First-principles data

HSE06 run on In2Ga3BAs6 in Pmm2, neutral Ga-on-In antisite (site 1 of 2), 24-atom cell, from the pure elements (remark: doubtful: it includes the strain energy of another functional's geometry) finished: energy of formation = -0.39 eV
HISS run on La4Sc, (110) surface slab, about 8 Å thick ({100} on the underlying cubic axes) finished: vacuum work function = 2.84 eV
HSE06 run on Sr3Zn3Ga in P-1, (110)-oriented surface, 8.4 Å film finished: calculated bandgap = 0.00 eV
LDA run on Ca, (0001) surface slab, about 13 Å thick, with Cd for the outermost Ca finished: DOS near E_F (about ±0.2 eV) = 1.008 states/eV per atom
BEEF-vdW run on Cs3Rb2AuBiSb in R3m finished: electron effective mass = 0.16 m_e
PBEsol+D3 run on ordered Mg0.5Zn0.5Se in P-6m2 finished: cell volume per atom = 23.2 Å3/atom
TM run on ordered Hf0.5Zr0.5O2 in P4/nbm (remark: doubtful: it includes the strain energy of another functional's geometry) finished: ΔE_f = -3.57 eV/atom
r²SCAN+SOC run on Ta2Mo3S10 in Cm, sheet, 1 layer finished: vacuum work function = 6.01 eV
MACE-MPA-0 (machine-learned potential) run on Cu7GaSi2 in I4/mmm finished: C44 = 52.63 GPa, Poisson's ratio ν_H in the Hill approximation = 0.356, polycrystalline P-wave velocity = 4.786 km/s, polycrystalline transverse sound velocity = 2.261 km/s, Debye temperature from elastic constants = 317.3 K
SevenNet-l3i5 (machine-learned potential) run on TiWP2 in P-3m1, (10-10)-oriented surface, 11.0 Å film finished: surface energy γ = 1.31 J/m2
PBEsol+D3(BJ) run on AgBSe2 in P-1 finished: reciprocal of the direction-averaged inverse hole effective mass = 0.586 m_e
PBEsol run on Sc2SbSe in R-3m finished: K_0 = 79 GPa
SCAN run on Al2GeTe in I-42d (remark: doubtful: it includes the strain energy of another functional's geometry) finished: ΔE_f = -0.24 eV/atom
EAM (force field) run on Fe2PtCoNi5 in Cm finished: polycrystalline transverse sound velocity = 2.389 km/s, Debye temperature from elastic constants = 356.7 K
r²SCAN run on K2TeI3Br in Fmm2 finished: ΔE_f = -1.20 eV/atom
PBEsol run on TiTa5 in P21/m, (100)-oriented surface, 10.7 Å film finished: surface energy γ = 2.90 J/m2